DFT results

aluminum nitride (AlN), zirconium-vacancy pair (Zr_Al–V_Al), charge 0, spin 1, about Cs symmetry, nucleus: Al with 4 N at 1.87 to 1.89 Å, 1.89 Å from the atom with the most spin, mean of 2 alike by r²SCAN on HSE06 geometries (remark: the isotropic part lacks core polarization) -> isotropic ²⁷Al hyperfine coupling a -13.3 MHz, axial ²⁷Al hyperfine coupling b (A∥ = a + 2b) 0.55 MHz
α-aluminum oxide (R-3c, no. 167), substitutional tantalum on the aluminum site (Ta_Al), charge -3, spin 1/2, about C1 symmetry, nucleus: Al with 5 O at 1.82 to 2.10 Å, 2.52 Å from the atom with the most spin by r²SCAN on HSE06 geometries (remark: this charge is never the stable one; the isotropic part lacks core polarization) -> isotropic ²⁷Al hyperfine coupling a 84.4 MHz, axial ²⁷Al hyperfine coupling b (A∥ = a + 2b) 6.03 MHz